Simulation summary

AgIn2AsS2 in I-4m2, at 300 K
functional: r2SCAN+rVV10
median free path (heat carriers): 8.8 nm
median speed (heat carriers): 1.5 km/s
median lifetime (heat carriers): 6.6 ps

Pd3Rb2S4 in Fmmm, no. 69, 300 K
functional: DFT (r2SCAN)
median free path (heat carriers): 8.9 nm
median speed (heat carriers): 1.7 km/s
median lifetime (heat carriers): 5.5 ps

AlInO3 in P63/mmc, no. 194, 600 K
functional: DFT (r2SCAN)
median free path (heat carriers): 32 nm
median speed (heat carriers): 3.7 km/s
median lifetime (heat carriers): 7.5 ps

SnSeS in P63mc, at 600 K
functional: r2SCAN+rVV10
median free path (heat carriers): 22 nm
median speed (heat carriers): 2.6 km/s
median lifetime (heat carriers): 6.1 ps

clinopyroxene Ge2InNaO6, 300 K
functional: DFT (r2SCAN)
median free path (heat carriers): 22 nm
median speed (heat carriers): 2.9 km/s
median lifetime (heat carriers): 7.2 ps

Ga2O7Si2 in P21/c, no. 14, 300 K
functional: DFT (r2SCAN)
median free path (heat carriers): 75 nm
median speed (heat carriers): 3.7 km/s
median lifetime (heat carriers): 19 ps

Ba2Fe2OSe2F2 in I4/mmm, at 300 K
functional: DFT (r2SCAN)
median free path (heat carriers): 11 nm
median speed (heat carriers): 2.0 km/s
median lifetime (heat carriers): 6.0 ps

CuRbS3Th in Cmcm, no. 63, 300 K
functional: r2SCAN+rVV10
median free path (heat carriers): 17 nm
median speed (heat carriers): 1.8 km/s
median lifetime (heat carriers): 10 ps